Calculated properties

reaction Ru(cymene)(chd)* → Ru(cyclo[C(CH(CH3)2)CHCHC(CH2)CHCH])(chd)* + H* on Ru(0001) precovered with 5.7 NH per nm², 1.59 nm² cell, chd: 1,3-cyclohexadiene, cymene: p-cymene by rev-vdW-DF2 (remark: this method missed its lab check on clean surfaces' barriers; any barrier to entering the layer is left out) => energy of the transition state relative to the gas-phase reactant -0.49 eV
amorphous Ta2O5 with 4.7 OH per nm², bis(ethylcyclopentadienyl)ruthenium adsorbed on a full inhibitor layer of trimethoxy(propyl)silane (bound by Si(nPr)(OMe)3 + H* → SiC5H13O2* + CH4O; 1.6 per nm²), less one molecule per cell,, 1.27 nm² cell by r2SCAN+rVV10 (remark: not checked against measurements; one patch of a glass that a learned potential made; the slab has a lower form) => molecular adsorption energy (negative if bound) -1.17 eV